Simulation summary

According to HISS, Mg7ReC12 (magnesium rhenium carbide) (space group C2/m) (near configuration) (remark: doubtful: it includes the strain energy of another functional's geometry) has a pair interaction energy (negative = attractive) of 0.039 eV. At the DFT (r2SCAN) level, Ag4Bi2Sb2TeSe7 (space group P2/m) (far pair) shows a pair interaction energy (negative = attractive) of 0.024 eV. At the MACE-MPA-0 (machine-learned potential) level, intermetallic Pt3Cu16Au2Zn3 (space group C2) (long dopant–dopant distance) shows a pair interaction energy (negative = attractive) of -0.033 eV. According to DFT (PBEsol), GaIn7GeP7 (space group P1) (near configuration) has a pair interaction energy (negative = attractive) of -0.388 eV. At the hybrid DFT (HSE06) level, ordered Hf1.5Zr6.5WP9 (space group C2) (long dopant–dopant distance) (remark: doubtful: it includes the strain energy of another functional's geometry) shows a pair interaction energy (negative = attractive) of 0.222 eV. At the PET-OMAD-S (machine-learned potential) level, Cu11Sc13B2O26 (space group P1) (near configuration) (remark: doubtful: the cells may differ in a second way, such as a distortion that only some of them made, so their differences needn't come from the stated change) shows a pair interaction energy (negative = attractive) of -0.622 eV. At the DFT (r2SCAN) level, Hf11WO3 (hafnium tungsten oxide) (space group P1) (near configuration) (remark: doubtful: it includes the strain energy of another functional's geometry) shows a pair interaction energy (negative = attractive) of -0.626 eV. According to HSE12, Sn3ZrS5BrTe2 (space group P1) (pair in the middle configuration) (remark: doubtful: it includes the strain energy of another functional's geometry) has a pair interaction energy (negative = attractive) of -0.425 eV. According to HSE12s, Ta7MoSi4 (tantalum molybdenum silicide) (space group Imma) (long dopant–dopant distance) (remark: doubtful: it includes the strain energy of another functional's geometry) has a pair interaction energy (negative = attractive) of 0.005 eV. At the DFT (PBEsol) level, InAg8Te6 (indium silver telluride) (space group P1) (long dopant–dopant distance) (remark: doubtful: the cells may differ in a second way, such as a distortion that only some of them made, so their differences needn't come from the stated change) shows a pair interaction energy (negative = attractive) of -0.006 eV. According to r2SCAN+rVV10, AlCo7Si8 (aluminum cobalt silicide) (space group P1) (near configuration) (remark: doubtful: it includes the strain energy of another functional's geometry) has a pair interaction energy (negative = attractive) of 0.146 eV. At the PET-OMat-S (machine-learned potential) level, Cu5Si10Ge2P13 (space group Cm) (near configuration) shows a pair interaction energy (negative = attractive) of -0.389 eV. According to DFT (r2SCAN), BaSr5TiO8 (barium strontium titanium oxide) (space group Immm) (long dopant–dopant distance) has a pair interaction energy (negative = attractive) of -0.060 eV. According to DFT (PBEsol), Ca3Zr3Te3S2O16 (space group P1) (far pair) has a pair interaction energy (negative = attractive) of -0.088 eV. At the hybrid DFT (HSE06) level, Sn4Pb4Se2SbTe5 (space group R3m) (pair in the middle configuration) (remark: doubtful: it includes the strain energy of another functional's geometry) shows a pair interaction energy (negative = attractive) of 0.051 eV. At the hybrid DFT (HSE06) level, Zn3Hg6TeS5Se3 (space group P1) (pair in the middle configuration) (remark: doubtful: the reference from which the result counts may be unsound) shows a pair interaction energy (negative = attractive) of -0.041 eV. At the hybrid DFT (HSE06) level, intermetallic AlPd11Sn4 (space group P4/mmm) (pair in the middle configuration) (remark: doubtful: it includes the strain energy of another functional's geometry) shows a pair interaction energy (negative = attractive) of 1.195 eV. According to MACE-MPA-0 (machine-learned potential), CsK11Ga12H12 (cesium potassium gallium hydride) (space group C2/m) (near configuration) has a pair interaction energy (negative = attractive) of -0.011 eV. At the TPSS level, Al21Si2P10As9 (space group P1) (near configuration) (remark: doubtful: it includes the strain energy of another functional's geometry) shows a pair interaction energy (negative = attractive) of -0.556 eV. At the DFT (PBEsol) level, V7PbAl4C4 (space group Cm) (far pair) (remark: doubtful) shows a pair interaction energy (negative = attractive) of -0.535 eV. According to EAM (force field), intermetallic W2Ni5Pt (space group Fmmm) (near configuration) has a pair interaction energy (negative = attractive) of 0.232 eV. At the CHGNet 0.3.0 (machine-learned potential) level, NaZn7O8 (sodium zinc oxide) (space group P-4m2) (long dopant–dopant distance) shows a pair interaction energy (negative = attractive) of 0.694 eV. According to r2SCAN+rVV10, intermetallic Mg6FePd5In2 (space group P1) (near configuration) (remark: doubtful: it includes the strain energy of another functional's geometry) has a pair interaction energy (negative = attractive) of -0.170 eV. At the MS0 level, Y7PbN8 (yttrium lead nitride) (space group P4/mmm) (long dopant–dopant distance) (remark: doubtful: it includes the strain energy of another functional's geometry) shows a pair interaction energy (negative = attractive) of -0.321 eV. According to hybrid DFT (HSE06), Ni11AsSi4 (space group P4/mmm) (pair in the middle configuration) (remark: doubtful: it includes the strain energy of another functional's geometry) has a pair interaction energy (negative = attractive) of 0.815 eV. At the PET-OMat-S (machine-learned potential) level, Mo15Si2Sb10 (space group C2/m) (long dopant–dopant distance) shows a pair interaction energy (negative = attractive) of -0.085 eV. According to DFT (r2SCAN), BiZn3Y3Cs3Se8 (space group Cmcm) (long dopant–dopant distance) (remark: doubtful: the cell, or its vacuum, may be too small for this result) has a pair interaction energy (negative = attractive) of -0.392 eV. According to SevenNet-0 (machine-learned potential), Pd8Te7Cl (space group Pmm2) (middle pair) (remark: doubtful: the cell's symmetry or starting geometry may have kept it from a lower structure) has a pair interaction energy (negative = attractive) of 0.164 eV. At the SevenNet-0 (machine-learned potential) level, Mn4LiCo7Si4 (space group Amm2) (middle pair) shows a pair interaction energy (negative = attractive) of 0.102 eV. According to DFT (LDA), Al12GeP7As2Sb2 (space group P1) (close pair) (remark: doubtful: it includes the strain energy of another functional's geometry) has a pair interaction energy (negative = attractive) of -0.162 eV. At the DFT (PBEsol) level, ScAg5O9 (scandium silver oxide) (space group P1) (pair in the middle configuration) shows a pair interaction energy (negative = attractive) of -0.066 eV. According to N12, Y3Ag3Al7Ge (yttrium silver aluminum germanide) (space group Cm) (near configuration) (remark: doubtful: it includes the strain energy of another functional's geometry) has a pair interaction energy (negative = attractive) of 0.033 eV.